First-principles data

Compound	Symmetry	System	Theory	Remark	Substitution energy [eV]
YMnCrSi2	I-4m2, #119	lanthanum substitutional on yttrium, 1 in 5	HSE	-	-0.06
InGa5P6	R3	Si substituting for In, 1 in 4	PET-OMAD-S (machine-learned potential)	-	-0.17
MoIr3	P63/mmc	Sr substituting for Mo, 1 in 6	PET-MAD-S 1.6 (machine-learned potential)	-	2.77
delafossite AgAlO2	R-3m	Hg substituting for Ag, 1 in 7	MACE-MPA-0 (machine-learned potential)	-	0.55
TaW3S2Se6	P3m1, #156	arsenic substitutional on sulfur (site 2 of 2), 1 in 6	rMS-RPBEl	doubtful: it includes the strain energy of another functional's geometry	1.69
Ba2SrWO6	C2/m, #12	phosphorus substitutional on oxygen (5-fold site), 1 in 24	GGA-PBEsol	-	6.46
La4AgZn2Al	R-3m	Ga substituting for Al, 1 in 4	r²SCAN	-	-0.50
Sc3ZnAl2	P4/mmm	Ga substituting for Zn, 1 in 4	r²SCAN	doubtful	-0.48